Calculated properties

[ωB97X-D3(BJ)] transition state (TS) of HfI4(g) + cyclo[OSiH2OSiH2OSiH2](g) → Hf(OSiH2OSiH2OSiH2I)I3(g), singlet path; second reactant: a molecular model of a siloxane ring of three Si; surface modeled: silica: Hf-I distance (breaking bond) = 2.79 Å, Hf-I Mayer bond order (breaking bond) = 0.69, Si-O distance (breaking bond) = 1.94 Å, Si-O Mayer bond order (breaking bond) = 0.57, Hf-O distance (forming bond) = 2.12 Å, Hf-O Mayer bond order (forming bond) = 0.55
[LAK + Landauer transport] substitutional Ru on the Al site at the Σ5(310)[001] symmetric tilt grain boundary of CsCl-type NiAl, areal solute density 3.86 atoms/nm² (remark: the same calculation in r2SCAN missed its lab check on pure metals' clean boundaries; the solute changed the boundary's structure; may not be converged): specific resistance added to the clean boundary's = 0.293 fΩ m², specific resistance = 0.888 fΩ m², mean electron reflection probability = 47.0 %, Landauer conductance per area = 0.5289 ×10¹⁵ S/m²
[RPBE on rescaled rev-vdW-DF2 geometries] one fluorine atom substituting for silicon in the uppermost plane of the silicon-terminated (112) face of tetragonal WSi2, F moves off-site on relaxation (remark: the same calculation in rev-vdW-DF2 missed its lab check on pure metals): substitution energy (F taken from gaseous HF minus ½ H2, Si returned to solid Si) = -0.05 eV, segregation energy (from the like site 4.4 Å deep, negative if this site is favored) = -3.80 eV
[optB88-vdW//rev-vdW-DF2] PF3 adsorbed on Rh(211), surface cell area 1.07 nm²: mean adsorption energy per adsorbate (negative if bound) (0.9 per nm²) = -1.85 eV, mean adsorption energy per adsorbate (negative if bound) (1.9 per nm²) = -1.86 eV, mean adsorption energy per adsorbate (negative if bound) (2.8 per nm²) = -1.87 eV, mean adsorption energy per adsorbate (negative if bound) (3.7 per nm²) = -1.86 eV, mean adsorption energy per adsorbate (negative if bound) (4.7 per nm²) = -1.81 eV, mean adsorption energy per adsorbate (negative if bound) (5.6 per nm²) = -1.69 eV
[r2SCAN (VASP)] cubic Ge (germanium) (space group Fd-3m), B_Ge at the (111) CTB, charge state -1, relative to its bulk site (remark: not checked against measurements): site energy (1.2 Å from the fault's middle, in hexagonal stacking) = 0.072 eV, site energy (2.1 Å from the fault's middle, in cubic stacking) = 0.019 eV, site energy (4.5 Å from the fault's middle, in cubic stacking) = 0.004 eV, site energy (5.3 Å from the fault's middle, in cubic stacking) = -0.002 eV
[LAK on r2SCAN geometries] amorphous In-Ga-Zn oxide (In:Ga:Zn = 2:1:2), O atom (bonded to 1 In and 2 Ga; 2.43 Å from the defect) at interstitial H (charge -1; as H on metal; nearest metals In at 1.8 Å, In at 2.0 Å, In at 3.0 Å, Ga at 3.0 Å and Zn at 3.2 Å) (remark: such values missed their lab check; a learned potential made the glass; usually not the lowest form at this charge): quadrupole coupling C_Q of ¹⁷O = -3.17 MHz
[r2SCAN molecular dynamics] bare Pt(111), one impact of a neutral 4 eV Xe atom, incident at 45° from the normal, on a line that passes 0.92 Å from Pt at the top and 1.05 Å from Pt at the top, slab at 0 K (remark: not checked against measurements; one trajectory, not a mean): kinetic energy of the reflected Xe = 2.15 eV, share of its energy that the reflected Xe keeps = 53.8 %, exit angle of the reflected Xe (from the normal) = 46 degrees, scattering angle of the reflected Xe (from its incident direction) = 89 degrees
[r2SCAN + dilute-defect thermodynamics with r2SCAN vibrations] ScSi (space group Cmcm), Sc on Si's site (remark: not checked against measurements): log10 of the equilibrium concentration per lattice site at 400 °C (stoichiometric crystal) = -29.7, log10 of the equilibrium concentration per lattice site at 400 °C (0.2 at.% excess Sc) = -4.2, log10 of the equilibrium concentration per lattice site at 400 °C (0.2 at.% excess Si) = -47.4
[LAK on r2SCAN geometries] amorphous mixed oxide of indium, gallium and zinc in the atomic proportions 10:1:1, O atom (bonded to 3 In at 2.08 to 2.12 Å), non-defective cell, melt-quench realization 2 (remark: such values missed their lab check; a learned potential made the glass): quadrupole coupling C_Q of ¹⁷O = 4.63 MHz
[r2SCAN + transition-state theory with a kT/h prefactor] near-interface N dangling bond back-bonded to three Ga atoms in Al2O3/GaN(0001), 1.1 Å into the GaN from interface 2, the N face, (000-1), of GaN against Al2O3, total charge 0, reaction: N-H → bare N + H on a nearby anion (remark: one path at one site in one model; not checked against measurements): log10 of the zero-point-corrected forward rate per second (at 125 °C) = -12.8, log10 of the zero-point-corrected forward rate per second (at 400 °C) = -2.1
[RPBE on r2SCAN geometries] trigonal Nb2N (diniobium nitride) (space group P-31m), molybdenum diffusing by the vacancy mechanism, on the Nb sublattice, in a pair with one Nb vacancy (remark: not checked against measurements): solute-vacancy binding energy (positive if they attract) = 0.18 eV
[PBEsol ΔSCF on r2SCAN+rVV10 geometries] α-cristobalite SiO2(101) with 4.9 Q³ silanols/nm², O atom (in a molecule with no bond to the surface; bonded to P; accepting 2 H bonds from O) of intact adsorbed BuPO3H2, adsorbed at a surface density of 0.61 × 10¹⁴ per cm² (remark: not checked against measurements): core-level O 1s binding-energy shift (relative to O bonded to P in gaseous BuPO3H2) = 0.15 eV
[HISS] 4H-SiC (space group P63mc), Be on Si's site next to interstitial H, on the quasi-cubic site of Si, net spin 1 μB at charge 0 and 0 μB at charge -1, in a metastable form at charge -1 (remark: this method missed its lab check): transition level above valence band (0/-1) = 0.51 eV, transition level below conduction band (0/-1) = 3.17 eV
[rev-vdW-DF2] adsorbed H2O on clean ZrN(100), adsorbed without dissociation, 0.73/nm² (remark: the same calculation in r2SCAN+rVV10 missed its lab check; the program warned about an electronic state): adsorption energy (negative if bound) = -0.71 eV
[r2SCAN+rVV10] borosilicate glass (Si30B8O72 model, Si:B = 15:4), reaction B-O + H2O → B-OH + H-O of one molecule with one B-O bond, one site chosen for a low-lying TS, bond length 1.36 Å, attacked B neighbors: 3 O, leaving O neighbors: 1 B + 1 Si, B–O–Si angle: 141° (remark: not checked against measurements; the glass is a bond-switching model): energy of the molecule beside the bond before it reacts (relative to the free gas and the empty glass) = -0.58 eV
[HSE06-D3(BJ)//r2SCAN+rVV10] amorphous Si3N4 with 4.3 NH2 and 4.3 NH per nm², reaction N-[C4H8O]* + HfCp(NMe2)3 → N-Hf(C5H5)(NMe2)2* + [C4H8O]NMe2* (HfCp(NMe2)3 = (cyclopentadienyl)tris(dimethylamido)hafnium) at a full inhibitor layer of butanal (bound by butanal → C4H8O*; 0.9 per nm²), 1.16 nm² cell (remark: not checked against measurements; a structure isn't fully relaxed; from a constrained structure, not a true saddle; its edge-sharing tetrahedra may be unusually reactive; one patch of a glass that a learned potential made; the slab has a lower form): transition-state energy (relative to the separated reactants) = 4.66 eV, activation barrier (from the adsorbed state) = 5.94 eV
[r2SCAN+rVV10] Cu_n cluster (n = 2) adsorbed on a 1T-phase HfS2 monolayer, not reacted with the substrate (remark: this method missed its lab check): energy of the heaped or upright form less the flat-lying form = 1.01 eV
[HSE06 band edges on the r2SCAN+rVV10 line-up] (0001)-oriented wurtzite AlN between short-circuited nitrogen-terminated NbN(111) electrodes, single-domain film of 8 cation layers, sharp interfaces, rocksalt NbN electrodes strained to the film lattice (remark: this method missed its lab check; an electrode reconstructed): electron barrier (interface that the polarization points away from) = 4.37 eV, electron barrier (interface that the polarization points toward) = 3.36 eV, hole barrier (interface that the polarization points away from) = 1.27 eV, hole barrier (interface that the polarization points toward) = 2.28 eV
[transition-state theory on ωB97M-V//PBE0-D3(BJ)] gas-phase reaction Bi(OEt)3 → Bi(OH)(OEt)2 + C2H4 (remark: not checked against measurements): log10 of the high-pressure rate constant in s⁻¹ (200 °C) = -14.6, log10 of the high-pressure rate constant in s⁻¹ (300 °C) = -9.7, log10 of the high-pressure rate constant in s⁻¹ (400 °C) = -6.2
[LAK on r2SCAN geometries] Si (Fd-3m) doped with 1.56 at.% substitutional B (7.7×10²⁰ cm⁻³), neutral dopants in a periodic supercell, undoped r2SCAN lattice parameters, without SOC (remark: not checked against measurements): dopant scattering potential for holes (rms matrix element times cell volume, between states 0.58 Å⁻¹ apart and 0.29 eV from the band edge) = 31 eV Å³
[CCSD(T)//ωB97X-D3(BJ)] the gas-phase dissociative electron attachment e⁻ + SnCl2(NH2)2 → SnCl(NH2)2⁻ + Cl (remark: not checked against measurements): thermochemical threshold energy at 0 K = 1.00 eV
[CCSD(T)//ωB97X-D3(BJ)] the gas-phase ion-pair formation e⁻ + ClCO → CCl⁺ + O⁻ + e⁻ (remark: not checked against measurements): thermochemical threshold energy at 0 K = 14.54 eV
[PBEsol on r2SCAN geometries] bare monoclinic ZrO2(-111), recoil ejection of O from the surface, kick along the outward normal to the O atom, which has 2 O-Zr bonds to the surface and is outermost, 1.33 nm² cell at 0 K (remark: not checked against measurements): frozen-atom removal energy (to take neutral O far away with every atom frozen) = 9.85 eV
[r2SCAN+rVV10] H-passivated Si(100)-2×1 with each dimer atom bonded to one H, reaction Si-H* + MoOCl4 → Si-Cl* + MoHOCl3, 1.18 nm² supercell (remark: not checked against measurements): reaction energy (from the separated reactants to the adsorbed products) = -0.51 eV, reaction energy (from the separated reactants to the separated products) = -0.21 eV, desorption energy of the gaseous product = 0.31 eV
[r2SCAN+rVV10] free-standing (101)-oriented anatase TiO2 film (I41/amd, 4 cation layers thick), 2×1 supercell, 2 HCl adsorbed on each surface per 39 Å² cell (remark: not checked against measurements; these methods wrongly put other TiO2 phases below rutile): energy relative to the bulk rutile (P42/mnm) phase and free HCl at 0 K = -78.9 meV per cation, energy of the crystal that it was cut from relative to the bulk rutile (P42/mnm) phase = -4.3 meV per cation
[RPBE//rev-vdW-DF2] formation of adsorbed EtCp and SiCl2 from adsorbed cyclo[C(CH2CH3)(SiCl2)CHCHCHCH] on CsCl-type RuSi(110) terminated by both ruthenium and silicon: activation barrier from the adsorbed reactant = 0.86 eV
[LAK] tetragonal AuLaSb2 (space group P4/nmm), r2SCAN-relaxed structure (remark: without dispersion, so weakly bound layers or chains may lie too far apart): ballistic conductance per area (across the (001) plane) = 0.0848 ×10¹⁵ S/m², ballistic conductance per area (across the (100) plane) = 0.387 ×10¹⁵ S/m², ballistic conductance per area (across the (110) plane) = 0.328 ×10¹⁵ S/m², ballistic conductance per area (across the (101) plane) = 0.359 ×10¹⁵ S/m², ballistic conductance per area (across the (111) plane) = 0.316 ×10¹⁵ S/m²
[transition-state theory on r2SCAN+rVV10] a-Al2O3 with a surface OH coverage of 7.2 per nm², reaction Mo(CO)6 → Mo(CO)5* + CO at a full inhibitor layer of aniline (bound by aniline + OH* → C6H6N* + H2O; 4.5 per nm²), 1.11 nm² supercell, gas pressure 10 Pa (remark: not checked against measurements; from a constrained structure, not a true saddle; one patch of a glass that a learned potential made; the final products' energy is unknown; the slab has a lower form; with estimated vibrations): log10 of the net rate per site in s⁻¹, ignoring competing reactions (150 °C) = -87.4, log10 of the net rate per site in s⁻¹, ignoring competing reactions (250 °C) = -70.8, log10 of the net rate per site in s⁻¹, ignoring competing reactions (350 °C) = -59.4
[HSE06] polar orthorhombic (Pca21) HfO2 with Al on 6.25% of the cation sites and compensating vacancies on 1.56% of the O sites, stress-free, one quasi-random Hf30Al2O63 cell (remark: not checked against measurements): lattice constant a = 5.243 Å, lattice constant b = 5.013 Å, lattice constant c = 5.049 Å
[PBEsol] beta-gallium oxide (space group C2/m), diffusion of interstitial iron, path: the lowest for long-range travel along one line, charge +2 (remark: a rival form or path lies close; not checked against measurements): migration volume (positive if pressure raises the barrier) = -3.0 Å³
[ωB97X-D3(BJ)] gaseous BMe3(OH2)⁺, doublet, cation of: aquatrimethylboron: shortest B-C distance (center to ligand) = 1.565 Å, longest B-C distance (center to ligand) = 2.076 Å, B-O distance = 1.558 Å, smallest C-B-C angle = 101 degrees, largest C-B-C angle = 129 degrees, smallest C-B-O angle = 99 degrees
[PBEsol] zinc-blende aluminum phosphide, aluminum-site titanium, net charge +1 e: on-site force constant of Ti (in any direction) = 13.3 eV/Å²